Formula, Space group, Functional, Result
NiCu2Sn2, P-6m2, PET-OMat-S (machine-learned potential), average volume per atom 16.7 Å3/atom
hexagonal RbAuS, P-6m2, LDA, ΔEf -0.70 eV/atom